Computed values

## ordered Si0.5Ge0.2Sn0.3 (space group R3m, #160), under an applied pressure of 3 GPa
PBEsol results
volumetric strain: -4.069 %

## Li2SbNbO6 (space group R-3, #148), uniaxially strained by +1% along [11-20]
r2SCAN results
remark: doubtful: it includes the strain energy of another functional's geometry
ΔE vs. the undeformed cell: 0.860 meV per atom

## L12 Fe3Ni
PBEsol results
enthalpy of formation: 0.05 eV atom⁻¹

## Sr2OCl2 (space group Cmmm, #65)
LAK results
remark: doubtful: it includes the strain energy of another functional's geometry
enthalpy of formation: -2.80 eV atom⁻¹

## vanadium(IV) sulfide (VS2), nanosheet
HSEsol results
largest local spin magnetic moment μ_spin: 1.221 μ_B

## Re3N2S3 (space group P-62m, #189)
PBE results
remark: doubtful: it includes the strain energy of another functional's geometry
enthalpy of formation: 0.75 eV atom⁻¹

## In4Al2N5P (space group Cm, #8)
PBEsol results
minimum first-shell coordination distance d_min of In: 2.108 angstrom
largest In–ligand distance in the first coordination shell: 2.431 angstrom

## GeSi2O6 (space group C2, #5), uniaxially strained by -1.2% along [001]
PBEsol results
electron effective mass m*: 0.52 m_e

## PTaO4 (space group Cmmm, #65), in the unit cell of AsTaO4
PBE results
calculated lowest direct band-gap energy E_dir: 1.125 eV

## Ta2NbCN2 (space group Pm, #6)
r2SCAN results
remark: doubtful: it includes the strain energy of another functional's geometry
enthalpy of formation: -1.00 eV atom⁻¹

## ordered Hf0.5Zr0.5GeO4 (space group I-4, #82), under an applied pressure of 2.5 GPa
PBE0@PBE results
calculated bandgap: 6.62 eV

## MgCdZn2O4 (space group Cm)
PBE results
a-axis length: 12.28 angstrom
cell parameter along the b axis: 3.375 angstrom
c-axis lattice parameter: 5.843 angstrom
density: 5.126 g/cm^3
mean nearest-neighbour distance: 2.021 angstrom
β (conventional cell): 117.6 deg